PET-MAD-S 1.6 (machine-learned potential) predicts that a freestanding sheet of WMo₂ReS₈ (uniaxially strained by -1% along a shortest lattice vector) has an energy relative to the unstrained cell of 0.990 meV/atom and a uniaxial stress, positive in tension of -1.121 N/m.
PET-OMAD-S (machine-learned potential) predicts that Zr₄HfC₄ [I4/m, #87] has a lowest optical phonon at the zone centre (negative if imaginary) of 124.9 cm⁻¹.
PET-OMAD-S (machine-learned potential) predicts that Ca₂Pt₂GaSn₃ [Cm, #8] has a shear modulus (Hill average) of 34.19 GPa, a Young's modulus (Hill average) of 88.38 GPa, a Poisson's ratio (Hill average) of 0.293, a longitudinal speed of sound in a polycrystal of 3.659 km/s, a transverse speed of sound in a polycrystal of 1.981 km/s and an elastic Debye temperature of 237.2 K.
MACE-MPA-0 (machine-learned potential) predicts that MgYRh₂Sn₂ [P3̄m1, #164] has a formation energy of -0.7 eV/atom.
r2SCAN meta-GGA predicts that ThTlLiSe₃ [Cmcm, #63] has an onset of strong absorption (10 per μm) of 3.180 eV, a reflectance at 589 nm of 23.40 %, a refractive index at 589 nm of 2.874, an extinction coefficient at 589 nm of 0.000, a refractive index at 193 nm of 1.196 and an extinction coefficient at 193 nm of 1.837.
rSCAN predicts that AlN [Fm3̄m, #225] ([110] axis strained uniaxially by -3%) has a hole mass (harmonic mean over directions) of 0.577 m_e, an energy relative to the unstrained cell of 14.76 meV/atom and a uniaxial stress, positive in tension of -19.64 GPa.
HISS predicts that Co₄Pt₅Cu [P4/mmm, #123] ((001) biaxial strain, ε = +2%) has a density of states within about 0.2 eV of the Fermi level of 0.319 states/eV per atom, a spin polarisation near the Fermi level of -34.76 % and a largest spin moment on one atom of 2.462 μB.
AM05 predicts that Ba2VO3 [C2/m] has a largest spin moment on one atom of 2.275 μB.
DFT (PBEsol) gives Hg₄SSe₂Te [R3m, #160] ((101̄0) biaxial strain, ε = -1.5%) an energy relative to the unstrained cell of 2.515 meV/atom and a mean in-plane stress, positive in tension of -0.949 GPa.
SOGGA11 predicts that Hf₃VS₂Se₆ [P3m1, #156] has a magnetic moment of 0.1 μB/atom.
SCAN+rVV10 predicts that BiInSe₃ [R3m, #160] has a volume of 27 Å³/atom.
SevenNet-0 (machine-learned potential) predicts that PrAuO₃ [R3̄c, #167] has a lowest optical phonon at the zone centre (negative if imaginary) of -145.1 cm⁻¹.